DFT results

Within DFT-r2SCAN, HfCoRu<sub>2</sub>C in P4/mmm is found to have a reflectivity for light of wavelength 450 nm of 53 %, a reflectivity for light of wavelength 550 nm of 49 %, a reflectivity for light of wavelength 633 nm of 48 % and a reflectivity for light of wavelength 650 nm of 48 %.
Pd4ZnIn3 in P4/mmm was studied in DFT-r2SCAN, where its reflectivity for light of wavelength 450 nm equals 39 %, its reflectivity for light of wavelength 550 nm equals 41 %, its reflectivity for light of wavelength 633 nm equals 68 % and its reflectivity for light of wavelength 650 nm equals 74 %.